[HSE06 ΔSCF on r2SCAN+rVV10 geometries] pristine (-111) facet of m-ZrO2, surface Zr atom (bonded to 6 O, and to N of the adsorbate; 0.8 Å below the adsorbate-free surface's top heavy atom) beside intact adsorbed SiMe3(NHSiMe3), coverage 0.75 per nm² (remark: its lab check passed, but had no case like this; its calibration, in a metal, may not carry over; at best metastable, as a reacted form is lower; less sure for a transition metal in a compound): Zr 3d5/2 binding energy (referenced to the vacuum level of the adsorbate-free surface, calibrated to one measured line) = 186.69 eV